{"formula": "a free-standing (001) film of 6 cation layers cut from tetragonal (P42/nmc) ZrO2", "case": "indexed on a 3.6 × 3.6 × 5.2 Å cell, 1×2 cell, bare", "xc": "one-shot HSE06 on r2SCAN+rVV10 orbitals and geometries", "remark": "not checked against measurements; the k-mesh can miss a band edge", "ionisation energy I (mean of top and bottom faces) [eV]": 8.37, "electron affinity E_vac − EC (avg. of both sides) [eV]": 3.24, "calculated energy gap (counting any surface states) [eV]": 5.13}
{"formula": "unsupported (101) nanosheet comprising 8 cationic layers of orthorhombic Pca21-HfO₂", "case": "polar axis c, with 1 × (3 O replaced by 2 N) on each face per 36 Å² cell, faces named by its polarization as cut", "xc": "HSE06 on r2SCAN+rVV10 geometries", "remark": "not checked against measurements; the film left that phase as it relaxed, and what it became depends on the search; the k-mesh can miss a band edge", "ionization energy at the positive polar face [eV]": 5.97, "VBM depth below the vacuum level of the negative polar face [eV]": 5.96, "Eea (positively polarised face) [eV]": 1.22, "depth of the conduction band minimum below the vacuum level of the negative polar face [eV]": 1.21, "calculated energy gap (counting any surface states) [eV]": 4.74}
{"formula": "substrate-free Hf₀.₅Zr₀.₅O₂ film 4 cation layers thick, cut parallel to the (001) plane of the monoclinic P21/c crystal", "case": "Hf and Zr ordered in alternating planes, 2 × (O → 2 F) per face per 27 Å² surface cell", "xc": "HSE06 on r2SCAN+rVV10 geometries", "remark": "not checked against measurements; the k-mesh can miss a band edge", "E_vac − E_VBM at the surface with the higher E_vac [eV]": 10.51, "ionisation energy on the lower-vacuum-level side [eV]": 10.48, "electron affinity χ on the side with the higher vacuum level [eV]": 4.84, "χ (surface with lower E_vac) [eV]": 4.81, "calculated energy gap (counting any surface states) [eV]": 5.66}
{"formula": "free-standing (100)-cut membrane of rutile-structured TiO₂ (P42/mnm) comprising 6 cationic layers", "case": "2×2 cell, with 3 × (O replaced by 2 F) on each face per 54 Å² cell", "xc": "one-shot HSE06 on r2SCAN+rVV10 orbitals and geometries", "remark": "this method missed its lab check; the k-mesh can miss a band edge", "ionization energy from the bulk VBM averaged over both surfaces [eV]": 9.14}